Relaxed structures from a DFT study of HNMe2 adsorbed on AlN(10-10), with one OH on each top Al and one H on each top N

They can include metastable forms and reference structures, such as a clean host or a free molecule. Learned potentials proposed many of the starting structures, and made any amorphous part.

A slab (Al48C2H31N49O12), relaxed in r2SCAN+rVV10 with the first 66 atoms held:
142
Lattice="10.556 0 0 -4.6852 8.7729 0 0 0 34" pbc="T T F"
H 3.759 1.331 5
H 6.495 2.793 5.001
H -1.322 4.256 5
H 1.415 5.717 5.001
H 4.154 7.18 5
H -3.665 8.642 5.001
O 1.744 0.235 5.521
O 4.482 1.697 5.521
O 7.219 3.159 5.521
O -0.599 4.622 5.521
O 2.139 6.083 5.521
O 4.877 7.546 5.521
H 8.129 1.276 6.295
H 0.311 2.738 6.295
H 3.049 4.2 6.295
H 5.787 5.662 6.295
H -2.032 7.125 6.295
H 0.706 8.587 6.295
Al 1.382 0.71 7.15
N 8.305 0.917 7.241
Al 4.12 2.172 7.15
N 0.487 2.38 7.241
Al 6.857 3.634 7.15
N 3.225 3.842 7.241
Al -0.961 5.096 7.15
N 5.963 5.304 7.241
Al 1.777 6.558 7.15
N -1.856 6.766 7.241
Al 4.515 8.021 7.15
N 0.882 8.228 7.241
Al 6.636 0.75 8.088
N 3.014 0.944 8.072
Al -1.182 2.212 8.088
N 5.751 2.406 8.072
Al 1.556 3.675 8.088
N 8.489 3.868 8.072
Al 4.293 5.137 8.088
N 0.671 5.33 8.072
Al -3.525 6.599 8.088
N 3.409 6.792 8.072
Al -0.787 8.061 8.088
N -4.409 8.254 8.072
N 6.924 0.212 9.869
Al 2.738 1.462 9.861
N -0.894 1.675 9.868
Al 5.475 2.924 9.861
N 1.844 3.137 9.868
Al -2.343 4.386 9.861
N 4.582 4.599 9.869
Al 0.395 5.848 9.861
N -3.237 6.061 9.869
Al 3.133 7.31 9.861
N -0.499 7.523 9.869
Al -4.685 8.772 9.861
Al 5.278 0.001 10.768
N 1.645 0.212 10.762
Al 8.015 1.463 10.768
N 4.383 1.675 10.762
Al 0.197 2.925 10.768
N 7.121 3.137 10.762
Al 2.935 4.387 10.768
N -0.697 4.599 10.762
Al 5.673 5.849 10.768
N 2.041 6.061 10.762
Al -2.145 7.311 10.768
N 4.778 7.523 10.762
Al 1.367 0.73 12.552
N 8.296 0.945 12.557
Al 4.106 2.194 12.551
N 0.472 2.404 12.557
Al 6.844 3.657 12.553
N 3.211 3.867 12.553
Al -0.976 5.118 12.553
N 5.953 5.332 12.56
Al 1.763 6.58 12.55
N -1.872 6.791 12.561
Al 4.503 8.043 12.552
N 0.872 8.255 12.555
N 3.014 0.943 13.448
N 5.754 2.403 13.449
N 0.672 5.329 13.449
N 3.409 6.793 13.449
Al 6.649 0.731 13.455
Al -1.172 2.195 13.462
Al 1.566 3.654 13.454
N -2.068 3.871 13.46
Al 4.303 5.118 13.451
Al -3.514 6.578 13.476
Al -0.775 8.043 13.451
N -4.408 8.253 13.458
Al 10.544 0.019 15.237
N 6.93 0.215 15.243
Al 2.727 1.482 15.226
Al 5.462 2.947 15.227
N 1.839 3.134 15.239
Al 8.2 4.409 15.244
N 4.574 4.595 15.226
Al 0.387 5.869 15.226
Al 3.125 7.329 15.229
N -0.491 7.527 15.233
N -0.896 1.677 15.252
N -3.239 6.065 15.281
N 1.661 0.188 16.079
N 4.398 1.649 16.072
N 7.129 3.115 16.085
N -0.681 4.577 16.083
N 2.057 6.034 16.074
N 4.791 7.499 16.084
Al 8.021 1.445 16.169
Al 0.209 2.904 16.168
Al 2.946 4.358 16.16
Al 5.66 5.811 16.191
Al -2.117 7.298 16.175
Al 0.607 8.755 16.153
H 1.476 0.548 17.023
H 4.196 1.998 17.017
H 6.916 3.465 17.028
H -0.863 4.925 17.032
H 1.864 6.372 17.023
H 4.579 7.843 17.028
O 8.209 0.88 17.804
O 0.417 2.348 17.801
O 3.131 3.785 17.789
O 5.721 5.178 17.789
O -1.734 6.861 17.816
O 0.816 8.199 17.789
H -0.909 7.256 18.142
H 3.904 4.176 18.223
H 8.905 1.293 18.326
H 1.146 2.746 18.293
H 1.533 8.598 18.295
H 6.041 5.713 18.573
H -4.425 8.514 18.967
H -2.946 6.767 19.366
N 6.699 6.687 19.819
C 6.096 8.005 19.932
H 5.047 7.912 20.226
H -3.957 8.648 20.669
H 7.315 5.047 20.958
C 6.811 6.004 21.098
H 5.813 5.806 21.497
H -3.191 6.585 21.849

A slab (Al48C2H31N49O12), relaxed in r2SCAN+rVV10 with the first 66 atoms held:
142
Lattice="10.556 0 0 -4.6852 8.7729 0 0 0 34" pbc="T T F"
H 3.759 1.331 5
H 6.495 2.793 5.001
H -1.322 4.256 5
H 1.415 5.717 5.001
H 4.154 7.18 5
H -3.665 8.642 5.001
O 1.744 0.235 5.521
O 4.482 1.697 5.521
O 7.219 3.159 5.521
O -0.599 4.622 5.521
O 2.139 6.083 5.521
O 4.877 7.546 5.521
H 8.129 1.276 6.295
H 0.311 2.738 6.295
H 3.049 4.2 6.295
H 5.787 5.662 6.295
H -2.032 7.125 6.295
H 0.706 8.587 6.295
Al 1.382 0.71 7.15
N 8.305 0.917 7.241
Al 4.12 2.172 7.15
N 0.487 2.38 7.241
Al 6.857 3.634 7.15
N 3.225 3.842 7.241
Al -0.961 5.096 7.15
N 5.963 5.304 7.241
Al 1.777 6.558 7.15
N -1.856 6.766 7.241
Al 4.515 8.021 7.15
N 0.882 8.228 7.241
Al 6.636 0.75 8.088
N 3.014 0.944 8.072
Al -1.182 2.212 8.088
N 5.751 2.406 8.072
Al 1.556 3.675 8.088
N 8.489 3.868 8.072
Al 4.293 5.137 8.088
N 0.671 5.33 8.072
Al -3.525 6.599 8.088
N 3.409 6.792 8.072
Al -0.787 8.061 8.088
N -4.409 8.254 8.072
N 6.924 0.212 9.869
Al 2.738 1.462 9.861
N -0.894 1.675 9.868
Al 5.475 2.924 9.861
N 1.844 3.137 9.868
Al -2.343 4.386 9.861
N 4.582 4.599 9.869
Al 0.395 5.848 9.861
N -3.237 6.061 9.869
Al 3.133 7.31 9.861
N -0.499 7.523 9.869
Al -4.685 8.772 9.861
Al 5.278 0.001 10.768
N 1.645 0.212 10.762
Al 8.015 1.463 10.768
N 4.383 1.675 10.762
Al 0.197 2.925 10.768
N 7.121 3.137 10.762
Al 2.935 4.387 10.768
N -0.697 4.599 10.762
Al 5.673 5.849 10.768
N 2.041 6.061 10.762
Al -2.145 7.311 10.768
N 4.778 7.523 10.762
Al 1.37 0.732 12.552
N 8.294 0.944 12.555
Al 4.104 2.192 12.553
N 0.477 2.407 12.557
Al 6.844 3.656 12.55
N 3.209 3.866 12.557
Al -0.974 5.119 12.553
N 5.949 5.329 12.553
Al 1.762 6.58 12.553
N -1.865 6.794 12.56
Al 4.501 8.042 12.55
N 0.866 8.253 12.561
N 5.752 2.405 13.448
N -2.064 3.865 13.449
N 3.41 6.79 13.449
N -4.409 8.255 13.448
Al 6.648 0.732 13.452
N 3.015 0.942 13.458
Al -1.169 2.193 13.455
Al 1.566 3.657 13.462
Al 4.303 5.116 13.454
N 0.67 5.333 13.46
Al 7.04 6.58 13.451
Al -0.776 8.04 13.476
Al -0.008 0.018 15.229
N 6.932 0.216 15.233
Al 2.725 1.481 15.237
N -0.889 1.676 15.243
Al 5.464 2.945 15.225
Al -2.356 4.409 15.227
N 4.576 4.596 15.239
Al 0.382 5.87 15.243
N 7.312 6.057 15.226
Al 3.124 7.331 15.227
N 1.841 3.138 15.252
N -0.501 7.526 15.281
N 1.658 0.188 16.084
N 4.398 1.65 16.079
N 7.135 3.111 16.072
N -0.689 4.577 16.085
N 2.057 6.039 16.083
N 4.794 7.495 16.073
Al 8.03 1.444 16.153
Al 0.203 2.907 16.169
Al 2.946 4.365 16.167
Al 5.683 5.82 16.16
Al -2.159 7.272 16.191
Al 0.621 8.76 16.176
H 1.445 0.532 17.028
H 4.213 2.012 17.022
H 6.933 3.46 17.017
H -0.902 4.927 17.028
H 1.874 6.386 17.032
H 4.602 7.833 17.023
O 8.239 0.888 17.789
O 0.392 2.343 17.804
O 3.153 3.807 17.801
O 5.869 5.247 17.788
O -2.096 6.639 17.788
O 1.003 8.322 17.817
H 1.827 8.717 18.143
H 6.642 5.637 18.223
H 8.955 1.288 18.296
H 1.091 2.754 18.323
H 3.881 4.205 18.294
H -1.775 7.172 18.573
H 3.003 1.187 18.907
H -0.21 8.226 19.371
N -1.126 8.154 19.814
C 2.951 0.701 19.884
H 1.897 0.612 20.16
H 3.44 1.364 20.613
H -0.529 6.543 21.002
C -1.034 7.503 21.11
H -2.038 7.316 21.499
H -0.491 8.104 21.855

A slab (Al48C2H31N49O12), relaxed in r2SCAN+rVV10 with the first 66 atoms held:
142
Lattice="10.556 0 0 -4.6852 8.7729 0 0 0 34" pbc="T T F"
H 3.759 1.331 5
H 6.495 2.793 5.001
H -1.322 4.256 5
H 1.415 5.717 5.001
H 4.154 7.18 5
H -3.665 8.642 5.001
O 1.744 0.235 5.521
O 4.482 1.697 5.521
O 7.219 3.159 5.521
O -0.599 4.622 5.521
O 2.139 6.083 5.521
O 4.877 7.546 5.521
H 8.129 1.276 6.295
H 0.311 2.738 6.295
H 3.049 4.2 6.295
H 5.787 5.662 6.295
H -2.032 7.125 6.295
H 0.706 8.587 6.295
Al 1.382 0.71 7.15
N 8.305 0.917 7.241
Al 4.12 2.172 7.15
N 0.487 2.38 7.241
Al 6.857 3.634 7.15
N 3.225 3.842 7.241
Al -0.961 5.096 7.15
N 5.963 5.304 7.241
Al 1.777 6.558 7.15
N -1.856 6.766 7.241
Al 4.515 8.021 7.15
N 0.882 8.228 7.241
Al 6.636 0.75 8.088
N 3.014 0.944 8.072
Al -1.182 2.212 8.088
N 5.751 2.406 8.072
Al 1.556 3.675 8.088
N 8.489 3.868 8.072
Al 4.293 5.137 8.088
N 0.671 5.33 8.072
Al -3.525 6.599 8.088
N 3.409 6.792 8.072
Al -0.787 8.061 8.088
N -4.409 8.254 8.072
N 6.924 0.212 9.869
Al 2.738 1.462 9.861
N -0.894 1.675 9.868
Al 5.475 2.924 9.861
N 1.844 3.137 9.868
Al -2.343 4.386 9.861
N 4.582 4.599 9.869
Al 0.395 5.848 9.861
N -3.237 6.061 9.869
Al 3.133 7.31 9.861
N -0.499 7.523 9.869
Al -4.685 8.772 9.861
Al 5.278 0.001 10.768
N 1.645 0.212 10.762
Al 8.015 1.463 10.768
N 4.383 1.675 10.762
Al 0.197 2.925 10.768
N 7.121 3.137 10.762
Al 2.935 4.387 10.768
N -0.697 4.599 10.762
Al 5.673 5.849 10.768
N 2.041 6.061 10.762
Al -2.145 7.311 10.768
N 4.778 7.523 10.762
Al 1.37 0.731 12.552
N 8.293 0.944 12.555
Al 4.106 2.192 12.553
N 0.476 2.406 12.557
Al 6.843 3.656 12.552
N 3.212 3.867 12.556
Al -0.975 5.119 12.553
N 5.948 5.329 12.554
Al 1.762 6.58 12.553
N -1.866 6.794 12.559
Al 4.5 8.043 12.55
N 0.867 8.254 12.562
N 3.41 6.791 13.45
N 6.146 8.255 13.448
Al 6.647 0.733 13.456
N 3.016 0.94 13.455
Al -1.171 2.194 13.455
N 5.751 2.406 13.452
Al 1.567 3.657 13.456
N -2.066 3.867 13.452
Al 4.304 5.116 13.456
N 0.669 5.331 13.457
Al 7.04 6.58 13.452
Al -0.776 8.038 13.474
Al 10.544 0.019 15.227
N 6.929 0.22 15.239
Al 2.732 1.479 15.234
N -0.891 1.677 15.244
Al 5.463 2.94 15.232
N 1.85 3.137 15.242
Al 8.198 4.412 15.229
N 4.578 4.595 15.244
Al 0.382 5.87 15.239
N 7.31 6.06 15.229
Al 3.12 7.333 15.227
N -0.504 7.521 15.275
N 1.652 0.195 16.072
N 4.4 1.645 16.087
Al 0.214 2.904 16.147
N 7.134 3.114 16.079
N -0.688 4.574 16.078
N 2.055 6.037 16.078
N 4.791 7.498 16.074
Al 8.028 1.445 16.161
Al 2.944 4.368 16.164
Al 5.681 5.824 16.161
Al -2.158 7.288 16.189
Al 0.615 8.748 16.189
H 1.473 0.501 17.034
H 4.203 1.988 17.033
H 6.933 3.462 17.024
H 1.859 6.409 17.016
H 4.597 7.835 17.023
H -0.837 4.836 17.064
O 8.261 0.916 17.802
O 0.437 2.434 17.815
O 3.114 3.799 17.8
O 5.844 5.255 17.796
O 0.971 8.223 17.796
O -2.182 6.89 17.857
H 1.269 2.732 18.21
H 1.725 8.64 18.229
H 9.01 1.273 18.29
H 3.833 4.183 18.315
H 6.528 5.735 18.282
H -1.631 6.207 18.283
H -0.588 3.863 18.961
H 1.151 5.357 19.182
N -0.866 4.796 19.262
H 7.76 4.125 19.737
C 0.299 5.452 19.857
H 0.094 6.515 19.992
C -1.982 4.686 20.199
H -2.352 5.684 20.443
H 0.576 5.015 20.827
H -1.699 4.188 21.136

A slab (Al48C2H31N49O12), relaxed in r2SCAN+rVV10 with the first 66 atoms held:
142
Lattice="10.556 0 0 -4.6852 8.7729 0 0 0 34" pbc="T T F"
H 3.759 1.331 5
H 6.495 2.793 5.001
H -1.322 4.256 5
H 1.415 5.717 5.001
H 4.154 7.18 5
H -3.665 8.642 5.001
O 1.744 0.235 5.521
O 4.482 1.697 5.521
O 7.219 3.159 5.521
O -0.599 4.622 5.521
O 2.139 6.083 5.521
O 4.877 7.546 5.521
H 8.129 1.276 6.295
H 0.311 2.738 6.295
H 3.049 4.2 6.295
H 5.787 5.662 6.295
H -2.032 7.125 6.295
H 0.706 8.587 6.295
Al 1.382 0.71 7.15
N 8.305 0.917 7.241
Al 4.12 2.172 7.15
N 0.487 2.38 7.241
Al 6.857 3.634 7.15
N 3.225 3.842 7.241
Al -0.961 5.096 7.15
N 5.963 5.304 7.241
Al 1.777 6.558 7.15
N -1.856 6.766 7.241
Al 4.515 8.021 7.15
N 0.882 8.228 7.241
Al 6.636 0.75 8.088
N 3.014 0.944 8.072
Al -1.182 2.212 8.088
N 5.751 2.406 8.072
Al 1.556 3.675 8.088
N 8.489 3.868 8.072
Al 4.293 5.137 8.088
N 0.671 5.33 8.072
Al -3.525 6.599 8.088
N 3.409 6.792 8.072
Al -0.787 8.061 8.088
N -4.409 8.254 8.072
N 6.924 0.212 9.869
Al 2.738 1.462 9.861
N -0.894 1.675 9.868
Al 5.475 2.924 9.861
N 1.844 3.137 9.868
Al -2.343 4.386 9.861
N 4.582 4.599 9.869
Al 0.395 5.848 9.861
N -3.237 6.061 9.869
Al 3.133 7.31 9.861
N -0.499 7.523 9.869
Al -4.685 8.772 9.861
Al 5.278 0.001 10.768
N 1.645 0.212 10.762
Al 8.015 1.463 10.768
N 4.383 1.675 10.762
Al 0.197 2.925 10.768
N 7.121 3.137 10.762
Al 2.935 4.387 10.768
N -0.697 4.599 10.762
Al 5.673 5.849 10.768
N 2.041 6.061 10.762
Al -2.145 7.311 10.768
N 4.778 7.523 10.762
Al 1.37 0.732 12.552
N 8.295 0.944 12.555
Al 4.105 2.192 12.552
N 0.477 2.407 12.557
Al 6.844 3.657 12.551
N 3.21 3.867 12.557
Al -0.974 5.119 12.553
N 5.949 5.329 12.554
Al 1.762 6.58 12.553
N -1.865 6.794 12.559
Al 4.501 8.043 12.551
N 0.867 8.254 12.561
N 5.752 2.406 13.449
N 3.41 6.791 13.449
N -4.409 8.256 13.45
Al 6.648 0.733 13.452
N 3.015 0.942 13.457
Al -1.169 2.193 13.456
Al 1.566 3.657 13.461
N -2.064 3.865 13.45
Al 4.304 5.117 13.455
N 0.67 5.332 13.458
Al -3.515 6.58 13.452
Al -0.776 8.04 13.473
Al -0.008 0.017 15.23
N 6.932 0.218 15.234
Al 2.727 1.481 15.235
N -0.888 1.677 15.246
Al 5.464 2.944 15.227
N 1.843 3.138 15.25
Al -2.356 4.41 15.227
N 4.577 4.597 15.241
Al 0.382 5.871 15.241
N 7.314 6.06 15.229
Al 3.123 7.332 15.227
N -0.503 7.525 15.274
N 1.659 0.189 16.085
N 4.398 1.649 16.079
N 7.135 3.111 16.073
N -0.689 4.579 16.085
N 2.056 6.038 16.081
N 4.793 7.496 16.075
Al 8.029 1.444 16.156
Al 0.205 2.909 16.167
Al 2.945 4.366 16.167
Al 5.683 5.822 16.16
Al -2.153 7.275 16.192
Al 0.618 8.755 16.175
H 1.453 0.541 17.027
H 4.203 2.004 17.023
H 6.933 3.459 17.018
H -0.894 4.928 17.029
H 1.865 6.394 17.026
H 4.6 7.835 17.024
O 8.246 0.898 17.795
O 0.418 2.366 17.808
O 3.146 3.81 17.803
O 5.875 5.255 17.792
O -2.08 6.638 17.789
O 0.974 8.28 17.803
H 6.663 5.636 18.208
H 1.769 8.685 18.175
H 8.96 1.308 18.296
H 1.125 2.81 18.292
H 3.871 4.208 18.299
H -1.883 7.16 18.612
H 4.007 0.828 19.135
H 2.258 1.074 19.322
C 3.16 0.704 19.811
H 0.348 7.559 20.084
N -1.67 8.053 20.103
H 3.345 1.312 20.708
H -2.488 7.912 20.685
C -0.494 7.502 20.773
H -0.672 6.454 21.016
H -0.236 8.042 21.695
